[r²SCAN] ZrIrAl5 in #123: Bader partial charge averaged over Zr sites = 0.99 e, Bader partial charge averaged over Ir sites = -5.11 e, Bader partial charge averaged over Al sites = 0.82 e
[r²SCAN] YbCoIn5 in #123: Bader partial charge averaged over Yb sites = 1.25 e, Bader partial charge averaged over Co sites = -0.44 e, Bader partial charge averaged over In sites = -0.16 e
[r²SCAN] TiCoIn in Cmcm: Bader partial charge averaged over Ti sites = 1.32 e, Bader partial charge averaged over Co sites = -1.14 e, Bader partial charge averaged over In sites = -0.18 e
[r²SCAN] NH4PbCl3 in R3: Bader partial charge averaged over N sites = -1.15 e, Bader partial charge averaged over H sites = 0.49 e, Bader partial charge averaged over Pb sites = 1.34 e, Bader partial charge averaged over Cl sites = -0.72 e
[r2SCAN+rVV10] Fr2NaYbAt6 in #225: Bader partial charge averaged over Fr sites = 0.84 e, Bader partial charge averaged over Na sites = 0.85 e, Bader partial charge averaged over Yb sites = 1.67 e, Bader partial charge averaged over At sites = -0.70 e
[r²SCAN] LaPtAuIn2 in #129: Bader partial charge averaged over La sites = 1.65 e, Bader partial charge averaged over Pt sites = -1.55 e, Bader partial charge averaged over Au sites = -0.89 e, Bader partial charge averaged over In sites = 0.39 e
[r2SCAN+U] MgMoF5 in #15: Bader partial charge averaged over Mg sites = 1.81 e, Bader partial charge averaged over Mo sites = 2.21 e, Bader partial charge averaged over F sites = -0.80 e
[r²SCAN] Zr2Ni2Zn in P4/mbm: Bader partial charge averaged over Zr sites = 1.49 e, Bader partial charge averaged over Ni sites = -1.26 e, Bader partial charge averaged over Zn sites = -0.46 e
[r2SCAN+rVV10] Y8SbAs3Te4 in #166: Bader partial charge averaged over Y sites = 1.72 e, Bader partial charge averaged over Sb sites = -1.88 e, Bader partial charge averaged over As sites = -2.02 e, Bader partial charge averaged over Te sites = -1.46 e
[r2SCAN+U+rVV10] CrCl3·6H2O in #167: Bader partial charge averaged over Cr sites = 2.01 e, Bader partial charge averaged over O sites = -1.25 e, Bader partial charge averaged over H sites = 0.64 e, Bader partial charge averaged over Cl sites = -0.72 e
[r2SCAN+U] LiInNpBr6 in #163: Bader partial charge averaged over Li sites = 0.92 e, Bader partial charge averaged over In sites = 0.81 e, Bader partial charge averaged over Np sites = 2.17 e, Bader partial charge averaged over Br sites = -0.65 e
[r²SCAN] Nb12InSb3 in #47: Bader partial charge averaged over Nb sites = 0.35 e, Bader partial charge averaged over In sites = -0.79 e, Bader partial charge averaged over Sb sites = -1.15 e
[r2SCAN+rVV10] BaAs2S4 in #1: Bader partial charge averaged over Ba sites = 1.53 e, Bader partial charge averaged over As sites = 0.80 e, Bader partial charge averaged over S sites = -0.78 e
[r2SCAN+rVV10] Ba4Pt2I in #166: Bader partial charge averaged over Ba sites = 1.06 e, Bader partial charge averaged over Pt sites = -1.70 e, Bader partial charge averaged over I sites = -0.83 e
[r²SCAN] VSn2 in #140: Bader partial charge averaged over V sites = 0.63 e, Bader partial charge averaged over Sn sites = -0.32 e
[r²SCAN] Cs4Mo5O15(P2O7) in #20: Bader partial charge averaged over Cs sites = 0.93 e, Bader partial charge averaged over Mo sites = 2.78 e, Bader partial charge averaged over P sites = 3.88 e, Bader partial charge averaged over O sites = -1.15 e
[r2SCAN+rVV10] Sn3Te2S in #15: Bader partial charge averaged over Sn sites = 0.80 e, Bader partial charge averaged over Te sites = -0.69 e, Bader partial charge averaged over S sites = -1.02 e
[r²SCAN] SrPt4Tl in F-43m: Bader partial charge averaged over Sr sites = 1.41 e, Bader partial charge averaged over Pt sites = -0.47 e, Bader partial charge averaged over Tl sites = 0.46 e
[r2SCAN+rVV10] CrPSe3 in #62: Bader partial charge averaged over Cr sites = 1.24 e, Bader partial charge averaged over P sites = 0.41 e, Bader partial charge averaged over Se sites = -0.55 e
[r²SCAN] Ba2Mg3AuSn4 in #115: Bader partial charge averaged over Ba sites = 1.23 e, Bader partial charge averaged over Mg sites = 1.43 e, Bader partial charge averaged over Au sites = -1.01 e, Bader partial charge averaged over Sn sites = -1.43 e
[r²SCAN] Ba6Ag3Ge5 in #8: Bader partial charge averaged over Ba sites = 1.18 e, Bader partial charge averaged over Ag sites = -0.52 e, Bader partial charge averaged over Ge sites = -1.11 e
[r2SCAN+U] CsRbCuF4 in #63: Bader partial charge averaged over Cs sites = 0.91 e, Bader partial charge averaged over Rb sites = 0.90 e, Bader partial charge averaged over Cu sites = 1.42 e, Bader partial charge averaged over F sites = -0.81 e
[r²SCAN] LaY2Mg in #71: Bader partial charge averaged over La sites = 0.42 e, Bader partial charge averaged over Y sites = 0.28 e, Bader partial charge averaged over Mg sites = -0.90 e
[r²SCAN] ScHfCS in #164: Bader partial charge averaged over Sc sites = 1.73 e, Bader partial charge averaged over Hf sites = 1.92 e, Bader partial charge averaged over C sites = -2.24 e, Bader partial charge averaged over S sites = -1.40 e